Calculations on Mo(CO)6 adsorbed on a full inhibitor layer of CF3COOH (bound by CF3COOH + OH* → C2O2F3* + H2O; 3.4 per nm²) on amorphous SiO₂ with 4.1 OH/nm² (cell footprint 1.45 nm², gas pressure set to 10 Pa) with transition-state theory on r2SCAN+rVV10 (remark: not checked against measurements; one patch of a glass that a learned potential made; the slab has a lower form; with estimated vibrations) yield a log10 θ_mol,eq (fractional, non-reactive) at 250 °C of -7.4.

Calculations on HfCl4 adsorbed on a full inhibitor layer of 1,3-diisopropylimidazol-2-ylidene (bound by IiPr → C9H15N2* + ½ H2; 1.3 per nm²), less one molecule per cell, on pristine W(110) (cell footprint 1.48 nm², gas pressure set to 10 Pa) with transition-state theory on rev-vdW-DF2//r2SCAN+rVV10 (remark: not checked against measurements; with estimated vibrations) yield a log10 θ_mol,eq (fractional, non-reactive) at 250 °C of 0.0.

With transition-state theory on optB88-vdW//r2SCAN+rVV10, we obtain for pentakis(dimethylamido)tantalum adsorbed on amorphous HfO₂ with 6.7 OH/nm² (cell footprint 1.19 nm², gas pressure set to 10 Pa) (remark: not checked against measurements; a lower, reacted state exists; one patch of a glass that a learned potential made) a log10 θ_mol,eq (fractional, non-reactive) at 250 °C of -3.2.

Calculations on H2 adsorbed on a-Al₂O₃ (7.2 OH/nm²) bearing O-WF₅* from O-H* + WF₆ → O-WF₅* + HF (cell footprint 1.11 nm², gas pressure set to 10 Pa) with transition-state theory on optB88-vdW//r2SCAN+rVV10 (remark: not checked against measurements; one patch of a glass that a learned potential made; the precursor's own reaction is doubtful; the slab has a lower form) yield a log10 θ_mol,eq (fractional, non-reactive) at 250 °C of -8.0.

With transition-state theory on rev-vdW-DF2//r2SCAN+rVV10, we obtain for trimethylaluminium adsorbed on a full inhibitor layer of butanethiol (bound by BuSH → C4H9S* + ½ H2; 6.1 per nm²), less one molecule per cell, on pristine Cu(111) (cell footprint 1.48 nm², gas pressure set to 10 Pa) (remark: not checked against measurements; with estimated vibrations) a log10 θ_mol,eq (fractional, non-reactive) at 250 °C of -10.2.

Calculations on H2 adsorbed on pristine Mo(110) (cell footprint 1.12 nm², gas pressure set to 10 Pa) with transition-state theory on optB88-vdW//r2SCAN+rVV10 (remark: not checked against measurements) yield a log10 θ_mol,eq (fractional, non-reactive) at 250 °C of -6.4.

Calculations on (1-ethyl-1,4-cyclohexadiene)(ethylbenzene)ruthenium adsorbed on a full inhibitor layer of butanethiol (bound by BuSH → C4H9S* + ½ H2; 5.6 per nm²) on pristine TiN(100) (cell footprint 1.78 nm², gas pressure set to 10 Pa) with transition-state theory on rev-vdW-DF2//r2SCAN+rVV10 (remark: not checked against measurements; the reference layer relaxed to a lower form; with estimated vibrations) yield a log10 θ_mol,eq (fractional, non-reactive) at 250 °C of -11.5.

Calculations on SiH3Cl adsorbed on a-Si₃N₄ surface bearing 4.3 NH₂ groups and 4.3 NH groups per nm² (cell footprint 1.16 nm², gas pressure set to 10 Pa) with transition-state theory on HSE06-D3(BJ)//r2SCAN+rVV10 (remark: not checked against measurements; one patch of a glass that a learned potential made; the slab has a lower form) yield a log10 θ_mol,eq (fractional, non-reactive) at 250 °C of -3.9.

With transition-state theory on optB88-vdW//r2SCAN+rVV10, we obtain for bis(2,4-dimethylpentadienyl)ruthenium adsorbed on a full inhibitor layer of butanethiol (bound by BuSH → C4H9S* + ½ H2; 5.7 per nm²) on pristine Ru(0001) (cell footprint 1.57 nm², gas pressure set to 10 Pa) (remark: not checked against measurements; with estimated vibrations) a log10 θ_mol,eq (fractional, non-reactive) at 250 °C of -8.9.

Calculations on tricarbonyl(1,3-cyclohexadiene)ruthenium adsorbed on Cu₂O(100) model of the Cu native oxide, with 5.6 bridging OH sites per nm² (cell footprint 1.43 nm², gas pressure set to 10 Pa) with transition-state theory on optB88-vdW//r2SCAN+rVV10 (remark: not checked against measurements) yield a log10 θ_mol,eq (fractional, non-reactive) at 250 °C of -6.8.